r2SCAN meta-GGA run on orthorhombic ordered Ga0.5Al0.5N (Pna21), H interstitial finished: change of the cell's net moment with one H atom added = 1 μB
r2SCAN meta-GGA run on cubic Ba2PdHfO6 (Fm-3m) finished: shear modulus = 104 GPa, Young's modulus = 258 GPa
HSE06 hybrid DFT run on trigonal YF3 (P-3c1) finished: computed least direct gap = 10.09 eV
r2SCAN meta-GGA run on cubic pyrochlore Y2Ge2O7 finished: density = 5.93 g/cm³, energy above competing phases = -48 meV/atom, cohesive energy = 6.12 eV/atom